Simulation summary

4H-carborundum (space group P6_3mc), Al(i) by r²SCAN → Bader charge of the Al atom (defect charge +3) 2.48 e, Bader charge of the Al atom (defect charge +1) 2.46 e
wurtzite cadmium(II) selenide, Al(i) by r2SCAN+rVV10 (remark: the guest may have taken a host atom's site; this charge state isn't settled) → Bader charge of the Al atom (defect charge +3) 2.25 e, Bader charge of the Al atom (defect charge +1) 2.12 e
fluorinated α-Al2O3(0001), with 10.2 F per nm², top Al atom (originally bonded to 3 F and 3 O) carrying 1 H (the surface has 1 F fewer), in a rebuilt form of the surface, 1.37 nm² cell by r2SCAN+rVV10 (remark: a state may be metastable; the starting site has a lower form; the surface has many rebuilt forms, and lower ones may exist) → Bader charge of the Al atom 2.53 e, outward displacement of the Al atom 0.06 Å, length of the Al atom's shortest bond to the surface 1.91 Å, number of the Al atom's remaining bonds to the surface 5
α-AlF3(01-12) carrying one AlF3 adspecies, added Al atom (originally bonded to 5 F) carrying 2 SCH3 (the surface has 2 F fewer), 1.92 nm² cell by r2SCAN+rVV10 → Bader charge of the Al atom 2.54 e, total Bader charge of the ligands -1.45 e, outward displacement of the Al atom 0.30 Å, length of the Al atom's shortest bond to the surface 1.85 Å, number of the Al atom's remaining bonds to the surface 2
Al on N's site in a stack of amorphous HfO2 and amorphous SiO2 between TiN(001) electrodes with 1.7 more O per nm², 2.3 Å from the electrode's outer plane at interface 1 (with the amorphous HfO2), at a site bonded to 5 Ti, 8.6×10¹³ per cm² by LAK (remark: one site in one model; the defect moves or rebonds away from this site; includes another atom's leaving its site; unstable Bader basins) → Bader charge of the Al atom 2.50 e
sinoite (disilicon dinitride oxide), Al(Si) by r²SCAN → Bader charge of the Al atom (defect charge -1) 2.55 e
substitutional Al_Ti in the a-Ta2O5-based stack between TiN(001) electrodes, O excess 5.2 nm⁻², in the electrode's outer plane at interface 1, at a site bonded to 5 N + 1 O, 8.6×10¹³ per cm² by HSE06 (remark: one site in one model) → Bader charge of the Al atom 2.53 e
hafnium(IV) silicate (HfSiO4) (space group I4_1/amd), Al(i) by r²SCAN (remark: may be far off, from a poor partition) → Bader charge of the Al atom (defect charge +3) 2.59 e, Bader charge of the Al atom (defect charge +1) 2.57 e
amorphous AlOF, top Al atom (originally bonded to 4 F and 2 O) carrying 2 NMe2 (the surface has 2 F fewer), in a rebuilt form of the surface, 1.39 nm² cell by r2SCAN+rVV10 (remark: one site of one small amorphous model) → Bader charge of the Al atom 2.58 e, total Bader charge of the ligands -1.59 e, outward displacement of the Al atom 0.10 Å, length of the Al atom's shortest bond to the surface 1.86 Å, number of the Al atom's remaining bonds to the surface 4
tetragonal perovskite lead(II) titanate, Al(Pb) by r²SCAN → Bader charge of the Al atom (defect charge +1) 2.56 e